Task: estimate the GFN1-xTB (tight binding) result for Ag1 Cu1 I2 (space group P-4m2) (remark: doubtful: the cell and its end members may not have kept one structure).
Answer: energy of mixing from CuI and AgI in the F-43m structure -8.269 meV/atom

Task: estimate the PBE result for Ag1 Cu3 I4 (space group P-43m).
Answer: energy of mixing from CuI and AgI in the F-43m structure 9.407 meV/atom